| formula | space group | case | functional | remark | energy of substitution [eV] |
|---|---|---|---|---|---|
| Al2SiSe | I-42d | substitutional As impurity at the Si site (AsSi), substitution level 1/8 | r2SCAN+SOC | - | -0.43 |
| TiNbW2N4 | Amm2 | substitutional C impurity at the N site (CN) (next to 2 Nb, 1 Ti and 3 W), substitution level 1/12 | GGA-PBEsol | - | 0.56 |
| SrNi2Ge | P63/mmc | Ag substituting for Ni, 1 in 16 | GGA-PBEsol | - | 0.70 |
| LaPd4Ga | Cmmm | substitutional Zn impurity at the Ga site (ZnGa), substitution level 1/6 | HSE06 hybrid DFT | - | 0.55 |
| MgSn2 | R32 | substitutional Mn impurity at the Mg site (MnMg), substitution level 1/8 | rev-vdW-DF2 | doubtful: it includes the strain energy of another functional's geometry | 1.19 |
| infinite-layer SrCuO2 | P4/mmm | substitutional Ca impurity at the Sr site (CaSr), substitution level 1/8 | optB88-vdW | doubtful: it includes the strain energy of another functional's geometry | -0.15 |
| YPt2Cu | P4/mmm | substitutional Ag impurity at the Pt site (AgPt), substitution level 1/16 | SevenNet-l3i5 (machine-learned potential) | - | 1.32 |
| CaIr2Sn2 | Cmme | substitutional Zr impurity at the Ca site (ZrCa), substitution level 1/6 | r2SCAN meta-GGA | - | 0.85 |
| perovskite YTiO3 | - | substitutional Mg impurity at the Y site (MgY), substitution level 1/8 | r2SCAN+rVV10 | - | 2.02 |
| La2Rh2In | P4/mbm | Y substituting for La, 1 in 12 | r2SCAN+SOC | doubtful: it includes the strain energy of another functional's geometry | -0.02 |
| Ta2Nb10Sn3As | Pmmm | substitutional Pb impurity at the Sn site (PbSn) (next to 10 Nb and 2 Ta), substitution level 1/6 | HSE06 hybrid DFT | - | 1.09 |
| In3N2P | P1 | Ge substituting for N (site 3 of 4), 1 in 8 | MACE-MPA-0 (machine-learned potential) | - | 0.37 |
| CsGaS3 | P21/c | substitutional Ge impurity at the Ga site (GeGa), substitution level 1/8 | HSE06 hybrid DFT | doubtful: it includes the strain energy of another functional's geometry | 2.26 |
| Al4N3P | Pm | O substituting for N (site 2 of 3), 1 in 12 | GGA-PBEsol | - | -0.72 |
| Pb3Cd5S6Te2 | Cm | substitutional As impurity at the S site (AsS) (site 2 of 6), substitution level 1/12 | MACE-MPA-0 (machine-learned potential) | - | 1.33 |
| Mg3HfIn4 | C2/m | substitutional Sn impurity at the In site (SnIn), substitution level 1/16 | SevenNet-0 (machine-learned potential) | doubtful: it relaxed to a cell whose proportions differ from the given one's by over 8% | -0.18 |